{"compound": "Na3MgYSe4", "space_group": "P-43m", "method": "DFT (r2SCAN)", "average electron effective mass [mₑ]": 0.61}
{"compound": "carborundum", "space_group": "P3m1", "system": "under uniaxial strain of +1% in the [0001] direction", "method": "DFT-PBE", "average electron effective mass [mₑ]": 0.35, "experiment": "unstrained SiC (α, P63mc): electron mass = 0.6 m_e (averaged effective mass)"}
{"compound": "NaYF4", "space_group": "R-3m", "method": "DFT-PBEsol", "average electron effective mass [mₑ]": 0.57}
{"compound": "ordered W0.5Mo0.5S2", "space_group": "R3m", "system": "ε_biax = +2% in the (0001) plane", "method": "GFN1-xTB (tight binding)", "average electron effective mass [mₑ]": 0.80}